DFT results

With linear response in LDA, we obtain for La2Th (P-3m1, #164) a Stoner factor (maximum value) of 0.57.
Calculations on A15 trimolybdenum silicide (Pm-3n, #223) with linear response in LDA yield a Stoner factor (maximum value) of 0.39.